Simulation summary

| Compound | Symmetry | Case | Theory | Remark | Result | experiment |
|---|---|---|---|---|---|---|
| Sc₄YInN₆ | Pm, no. 6 | - | r2SCAN | doubtful | ⟨ε_∞⟩ 8.865 | - |
| HfSiO4 | F-43m | - | PBEsol | - | ⟨ε_∞⟩ 2.243; long-wavelength refractive index n_∞ averaged over polarisation directions 1.498; optical birefringence (extraordinary minus ordinary) 0.000 | HfSiO4 (phase not stated): electronic permittivity = 3.8 |
| tetragonal BaTiO₃ | P4mm, no. 99 | under biaxial strain of +1.5% in the (001) plane | LDA | - | ⟨ε_∞⟩ 6.075; long-wavelength refractive index n_∞ averaged over polarisation directions 2.465; optical birefringence (extraordinary minus ordinary) -0.193 | unstrained BaTiO3 (P4mm): electronic permittivity = 5.76 (square of refractive index); unstrained BaTiO3 (tetragonal, P4mm): refractive index = 2.3 (mean index), size of the birefringence = 0.055 (single crystal, at 589 nm, 298 K, optically negative, nc < na) |
| GaAl₂PAs₂ | I4̄m2, no. 119 | under biaxial strain of +3% in the (001) plane | PBE | doubtful | ⟨ε_∞⟩ 10.76; long-wavelength refractive index n_∞ averaged over polarisation directions 3.280 | - |
| Zn₃SeTe₂ | I4̄m2, no. 119 | uniaxially strained by -1.2% along [001] | PBEsol | doubtful | ⟨ε_∞⟩ 8.674 | - |
| rutile TiO2 | P42/mnm | - | LDA | - | ⟨ε_∞⟩ 8.049; long-wavelength refractive index n_∞ averaged over polarisation directions 2.837 | electronic permittivity = 7.33 (rutile, low temperature), refractive index = 2.75 (rutile, at 589 nm) |
| rock-salt AgCl | Fm-3m | - | PBEsol | - | ⟨ε_∞⟩ 5.474; long-wavelength refractive index n_∞ averaged over polarisation directions 2.340; optical birefringence (extraordinary minus ordinary) 0.000 | electronic permittivity = 3.9, refractive index = 2.0105 (at 1500 nm, 297.05 K) |
| Ga2PAs | Pmn21 | - | PBEsol | doubtful | ⟨ε_∞⟩ 12.07; long-wavelength refractive index n_∞ averaged over polarisation directions 3.474 | - |